Within CCSD(T)//ωB97X-D3(BJ), the gas-phase dissociative ionization e⁻ + SnMe3Br → SnMe3 + Br⁺ + 2 e⁻ (remark: not checked against measurements) is found to have a thermochemical threshold energy at 0 K of 15.38 eV.
Within HSE, an O atom (bonded to 2 Ge at 1.76 Å with an angle of 137°; 0.4 Å into the Ge from the interface) in a stack of SiO2/Ge(001) (remark: one small model of the interface) is found to have an intrinsic-atomic-orbital (IAO) charge of O (ground state) of -0.81 e.
Within binary-encounter-Bethe (BEB) theory on Hartree-Fock orbitals with an ωB97M-V threshold, gaseous Fe(CO)3(N2) (name: tricarbonyl(dinitrogen)iron) (remark: not checked against measurements; Hartree-Fock's electronic state may differ from DFT's) is found to have an electron-impact ionization rate coefficient (Maxwellian electrons, kT = 2 eV) of 4.8e-16 m³/s, an electron-impact ionization rate coefficient (Maxwellian electrons, kT = 3 eV) of 2.5e-15 m³/s, an electron-impact ionization rate coefficient (Maxwellian electrons, kT = 5 eV) of 1.3e-14 m³/s and an electron-impact ionization rate coefficient (Maxwellian electrons, kT = 10 eV) of 7e-14 m³/s.
Within rev-vdW-DF2, the reaction Mo(NH2)(Cp)* → MoCp(NH)* + H* on Mo/N-terminated β-Mo2N(001) is found to have a N-H distance in the transition state (breaking bond) of 1.40 Å, a magnitude of the transition state's imaginary frequency (rigid slab) of 1275 cm-1, a net Bader charge on the adsorbate in the transition state of -0.43 e and a zero-point correction to the forward barrier of -0.18 eV.
Within harmonic transition-state theory on rev-vdW-DF2, the surface step CH3CH(CH2)NCHCNC(CH2)CH2* + O* → CH3CH(CH)NCHCNC(CH2)CH2* + OH* on the (111) face of nickel (remark: this method missed its lab check on barriers) is found to have a log10 of the forward rate constant in s⁻¹ (200 °C, per site at unit coverages) of 2.5, a log10 of the forward rate constant in s⁻¹ (300 °C, per site at unit coverages) of 4.4, a log10 of the forward rate constant in s⁻¹ (400 °C, per site at unit coverages) of 5.7 and a log10 of the backward rate constant in s⁻¹ (300 °C, per site at unit coverages) of 4.2.
A Zn atom (neighbours O at 1.99, 1.99 and 2.03 Å; H at 1.76 Å; nearest metal Ga at 2.89 Å; 1.76 Å from the defect) at an O vacancy holding one H (charge +1; as H on metal; the missing O was bonded to 3 In and 1 Zn; nearest metals In at 1.8 Å, In at 2.5 Å, In at 2.8 Å, In at 2.9 Å and Zn at 3.0 Å) in a-InGaZnO4 (low density, 5.53 g/cc) was studied in LAK ΔSCF on r2SCAN geometries (remark: not checked against measurements; a learned potential made the glass; without the cell's charged background, about 0.2 eV higher per unit of positive charge), where its core-level Zn 2p binding-energy shift (relative to its element's mean in the defect-free film) equals 0.56 eV.
Within r2SCAN+rVV10, the etch step (*O)2SiF2 + CF2(g) → (*O)SiF2-CF2-*O (CF2 inserting into the Si-O back bond; once the site has reacted with 1 HF) on hydroxylated α-cristobalite SiO2(101) with 4.9 single silanols per nm² (1.63 nm² supercell) is found to have a length of the new Si-C bond in the product of 1.91 Å and a length of the new O-C bond in the product of 1.35 Å.
gaseous Rh(N2) (name: (dinitrogen)rhodium) was studied in ωB97X-D3(BJ), where its harmonic wavenumber (mode 1 of 4 in ascending order) equals 235 cm-1, its harmonic wavenumber (mode 2 of 4 in ascending order) equals 237 cm-1, its harmonic wavenumber (mode 3 of 4 in ascending order) equals 396 cm-1 and its harmonic wavenumber (mode 4 of 4 in ascending order) equals 2379 cm-1.
An O atom (bonded to 2 In, 1 Ga and 1 Zn; 2.84 Å from the defect) at an O vacancy holding two H (charge 0; as two H on metals; the missing O was bonded to 1 In and 2 Zn; nearest metals Zn at 2.2 Å, In at 2.2 Å, Zn at 2.4 Å, In at 2.9 Å and Zn at 3.2 Å) in amorphous In-Ga-Zn-O (In:Ga:Zn = 2:1:3) was studied in r²SCAN (remark: not checked against measurements; a learned potential made the glass; with the core hole its sign may differ), where its initial-state O 1s binding-energy shift (relative to its element's mean in the defect-free film) equals 0.31 eV and its initial-state O 1s binding-energy shift (relative to the same atom without the defect) equals -0.06 eV.
MoF6(ads) on CH3-precovered Mo(110) with a CH3 areal density of 5.3 × 10^14 cm⁻² (supercell area of 1.12 nm²) was studied in rev-vdW-DF2, where its shortest bond from adsorbate Mo to surface Mo equals 2.81 Å, its shortest bond from adsorbate F to surface Mo equals 2.08 Å and its longest Mo-F bond length within the adsorbate equals 2.25 Å.
Within rev-vdW-DF2, SiH3SiH on δ-Ni2Si(100), Ni-terminated, in the b < a < c axis setting (remark: this method missed its lab check) is found to have a formation energy (against SiH4(g) and H2(g)) of -2.32 eV.
gaseous WOCl3 was studied in ωB97X-D3(BJ), where its dipole moment equals 1.29 D.
the reaction N(CH3)2* + NH3* → HN(CH3)2* + NH2* on Hf/N-terminated HfN(100) was studied in rev-vdW-DF2 (remark: the program warned about an electronic state), where its N-H distance in the transition state (breaking bond) equals 1.31 Å, its N-H distance in the transition state (forming bond) equals 1.33 Å, its magnitude of the transition state's imaginary frequency (rigid slab) equals 978 cm-1, its net Bader charge on the adsorbate in the transition state equals -0.73 e and its zero-point correction to the forward barrier equals -0.08 eV.
Within ωB97M-V/SMD//B3LYP-D4 with no outer waters, the aqueous conversion of [NbO(C2H3O2)(OH)2(H2O)] (distorted octahedral, singlet, ligand bound by 2 carboxyl O) to [NbO(C2H3O2)(OH)2(H2O)2] (octahedral, singlet, ligand bound by 1 carboxyl O) (balanced by liquid water; ligand, in any protonation state: acetate) (remark: not checked against measurements) is found to have a standard Gibbs energy change at 25 °C of 8.2 kJ/mol.
the vapor-phase ligand metathesis of Al(C2H5)3 with Si2H6 giving AlH(C2H5)2 and CH3CH2SiH2SiH3 was studied in ωB97X-D3(BJ), where its reaction entropy at 298 K and 1 bar equals 24.8 J/(mol K) and its zero-point contribution to the reaction enthalpy equals 1.2 kJ/mol.
gaseous GeFCl3 (name: trichlorofluorogermane) was studied in ωB97M-V//ωB97X-D3(BJ) (remark: not checked against measurements), where its adiabatic ionization energy equals 11.67 eV, its vertical electron affinity equals 0.44 eV, its adiabatic electron affinity equals 1.91 eV and its anion vertical detachment energy equals 3.62 eV.
Within HSE, P on N's site in wurtzite AlN (space group P63mc) (charge +3, spin 1/2, about C1 symmetry, nucleus: Al with 4 N at 1.87 to 1.91 Å, 4.97 Å from the atom with the most spin) (remark: a lower, rearranged state exists) is found to have a quadrupole coupling eQVzz/h of ²⁷Al of -3.66 MHz, a field-gradient asymmetry η of 0.82, a net spin on the atom (in its Voronoi cell) of 0.007 electrons, a net s spin on the atom (in its PAW sphere) of 0.001 electrons, a net p spin on the atom (in its PAW sphere) of 0.004 electrons and a net d spin on the atom (in its PAW sphere) of 0.002 electrons.
Within rev-vdW-DF2//r2SCAN+rVV10, the reaction Zn* + 2 HCl(g) + 2 CO(g) → Zn vacancy holding 2 H + ZnCl2(CO)2(g) at a top Zn atom (originally bonded to 3 O) on ZnO(10-10) (wurtzite, P6_3mc, bare surface) (1.34 nm² supercell) (remark: not checked against measurements) is found to have an overall reaction energy per atom removed of -1.56 eV.
the gas-phase electron-impact dissociative ionization YH3 + e⁻ → H⁺ + YH2 + 2e⁻ was studied in PBE0-D3(BJ)//ωB97X-D3(BJ) (remark: not checked against measurements), where its thermochemical threshold energy at 0 K equals 16.53 eV.
Within r²SCAN, an H atom (neighbours Ga at 1.58 Å (which has 3 O); nearest O at 2.62 and 2.75 Å) at an O vacancy holding one H (charge +1; as H on metal; the missing O was bonded to 2 Ga and 1 Zn; nearest metals Ga at 1.8 Å, Zn at 2.2 Å, Ga at 2.8 Å, Ga at 3.1 Å and Ga at 3.3 Å) in amorphous Ga-Zn-O with Ga:Zn = 2:1 (remark: such values missed their lab check, which had only other elements; a learned potential made the glass) is found to have a quadrupole coupling C_Q of ²H of 0.071 MHz and a field-gradient asymmetry η of 0.04.
the Ni + Sn system (two neutral atoms in free space) (state: lowest found, energy reference: free atoms) was studied in scalar-relativistic Hartree-Fock (remark: not checked against measurements), where its interaction energy (0.3 Å apart) equals 8740.6 eV, its interaction energy (0.35 Å apart) equals 5883.8 eV, its interaction energy (0.4 Å apart) equals 4104.9 eV, its interaction energy (0.45 Å apart) equals 2963.0 eV, its interaction energy (0.5 Å apart) equals 2123.2 eV and its interaction energy (0.6 Å apart) equals 1125.7 eV.
Within r2SCAN+rVV10, wz-GaN with Sc on 33.3% of all cation sites, added plane by plane to adjacent (0001) layers (no external stress, supercell composition Ga32Sc16N48, one polar domain) (remark: not checked against measurements) is found to have a piezoelectric constant e33 of 0.99 C/m², a piezoelectric constant e31 of -0.38 C/m², a piezoelectric constant e15 of -0.38 C/m² and a piezoelectric constant e31,f of a clamped film of -0.77 C/m².
the reaction Ru(Me-amd)2(CO)* → Ru(Me-amd)(CO)* + Me-amd* on Ru(10-15) (Me-amd: N,N'-dimethylacetamidinate) was studied in rev-vdW-DF2 (remark: the barrier may be too low, as DFT didn't follow the whole path), where its Ru-N distance in the transition state (breaking bond) equals 2.61 Å, its magnitude of the transition state's imaginary frequency (rigid slab) equals 33 cm-1, its net Bader charge on the adsorbate in the transition state equals -0.84 e and its zero-point correction to the forward barrier equals 0.00 eV.
the SiH2(OH)-Ge(GeH3)3 + HO2⁻ reaction in aqueous solution (Si–Ge bond oxidation, SiGe cluster model) (microsolvated by 3 additional H2O, c(etchant) = 1 mol/L, oxidation in multiple steps) was studied in ωB97M-V/C-PCM//B3LYP-D4 (remark: this method missed its lab check; ωB97M-V's barriers for Ge and SiGe are far above those from measured etch rates), where its Gibbs energy barrier at 25 °C (largest rise from the reactants or any minimum reached first) equals 29.1 kJ/mol and its log10 of the Eyring rate per bond in s⁻¹ (25 °C, 1 mol/L of etchant) equals 7.7.
Within r2SCAN+rVV10, the reaction [C2H3O2]* + Hf(OtBu)4 → OtBu* + [C2H3O2]Hf(OtBu)3 (Hf(OtBu)4 = tetrakis(tert-butoxo)hafnium) at a full inhibitor layer of acetic acid (bound by AcOH + NH2* → C2H3O2* + NH3; 4.3 per nm²), less one molecule per cell, on amorphous Si3N4 with 4.3×10¹⁴ cm⁻² NH2 and 4.3×10¹⁴ cm⁻² NH (surface cell area 1.16 nm²) (remark: not checked against measurements; an unconfirmed saddle; its edge-sharing tetrahedra may be unusually reactive; one patch of a glass that a learned potential made; the slab has a lower form) is found to have a transition-state energy (relative to the separated reactants) of 1.89 eV.
Within r²SCAN, an O atom (bonded to 3 Ga; 3.47 Å from the defect) at an O vacancy holding one H (charge +1; as H on metal; the missing O was bonded to 3 Ga; nearest metals Ga at 2.0 Å, Ga at 2.2 Å, Ga at 2.7 Å, Ga at 3.0 Å and Ga at 3.3 Å) in amorphous In-Ga-O with In:Ga = 1:5 (remark: such values missed their lab check; a learned potential made the glass; includes a lasting rearrangement of the glass) is found to have a quadrupole coupling C_Q of ¹⁷O of 5.20 MHz and a field-gradient asymmetry η of 0.48.
a free-standing ZrO2 slab (parent phase: polar orthorhombic Pca21, orientation: (001), cation layers: 6) (spontaneous polarization along c, positive termination takes up 1 NH2⁻ and negative termination 1 H⁺, both per 27 Å²) was studied in LDA on r2SCAN+rVV10 geometries (remark: not checked against measurements), where its surface energy (mean of both faces, relative to the crystal and free NH3 at 0 K) equals 1.42 J/m², its energy relative to the bulk monoclinic (P21/c) phase and free NH3 at 0 K equals 435.4 meV per cation and its energy of the crystal that it was cut from relative to the bulk monoclinic (P21/c) phase equals 40.1 meV per cation.
Within harmonic transition-state theory on RPBE//rev-vdW-DF2, the elementary step RhCl(ads) → Rh(ads) + Cl(ads) on the Si-terminated (011) surface of MnP-type RhSi (axes b < a < c) is found to have a log10 of the forward rate constant in s⁻¹ (200 °C) of 10.0, a log10 of the forward rate constant in s⁻¹ (300 °C) of 10.4, a log10 of the forward rate constant in s⁻¹ (400 °C) of 10.7 and a log10 of the backward rate constant in s⁻¹ (300 °C, per site at unit coverages) of 9.4.
gaseous TaH2Cl2 (name: dichlorodihydridotantalum) was studied in ωB97M-V//ωB97X-D3(BJ), where its change in the cation's energy on relaxing from the neutral's geometry equals -0.28 eV and its change in the anion's energy on relaxing from the neutral's geometry equals -0.29 eV.
Within GGA-PBEsol, Ni segregated at the Σ9 (221)[1-10] symmetric tilt grain boundary in fcc Ag (1 solute atom per 0.76 nm²) (remark: the same calculation in r2SCAN missed its lab check) is found to have a segregation energy from a substitutional site in bulk Ag (negative if bound) (most stable site) of -0.05 eV.
Sn on a lattice site in Si (each chemical potential set to the energy per atom of the pure element) was studied in rev-vdW-DF2 with HSE06 band edges (remark: not checked against measurements), where its formation energy with Fermi level in mid gap equals 0.70 eV and its most stable charge with Fermi level in mid gap equals 0.00 e.
The jump of one host Si atom into a neighboring Si vacancy in IrSi (space group Pnma) (3.27 Å jump with fractional vector 0, -1, 0) was studied in PBEsol + a wind-force scattering model (remark: the same calculation in r2SCAN missed its lab check; the crystal distorts easily, so it may depend on the cell; may depend on the cell's size; its sign is often wrong in transition metals; the jump passes through an intermediate minimum), where its electron-wind coefficient K, the wind's effective charge times the resistivity (negative if pushed along the electron flow) (current along the jump) equals 467 μΩ cm.